Simulation summary

| Crystal | Space group | System | Functional | Remark | Result |
|---|---|---|---|---|---|
| NbMoGa₆ | P4/mmm | - | PBEsol | - | density of electronic states g(E) within roughly 0.2 eV on either side of the Fermi level 0.401 states/eV per atom; spin polarization near EF 32.62 %; GH 69.37 GPa; aggregate Young's modulus Y (VRH) 178.9 GPa; elastic stiffness coefficient c11 202.0 GPa; elastic stiffness coefficient c12 147.6 GPa |
| Cd5Al2 | I4/mmm | at 2.5 GPa | r2SCAN | - | density of electronic states g(E) within roughly 0.2 eV on either side of the Fermi level 0.268 states/eV per atom |
| Al | Pm-3n | - | SCAN | doubtful | density of electronic states g(E) within roughly 0.2 eV on either side of the Fermi level 0.350 states/eV per atom |
| In₂GaS | Cmcm | - | r2SCAN+SOC | - | density of electronic states g(E) within roughly 0.2 eV on either side of the Fermi level 0.352 states/eV per atom |
| SiTe₃ | P4/mmm | - | revTPSS | doubtful | density of electronic states g(E) within roughly 0.2 eV on either side of the Fermi level 0.466 states/eV per atom; average vF 9.777 10⁵ m/s |
| Si4CSn3 | R3m | at 3 GPa | LDA | - | density of electronic states g(E) within roughly 0.2 eV on either side of the Fermi level 0.178 states/eV per atom |
| Nb₄Au | Fmmm | - | PBEsol | - | density of electronic states g(E) within roughly 0.2 eV on either side of the Fermi level 0.873 states/eV per atom |
| MgCdCu₂O₄ | Cmmm | - | PBEsol | - | density of electronic states g(E) within roughly 0.2 eV on either side of the Fermi level 0.387 states/eV per atom |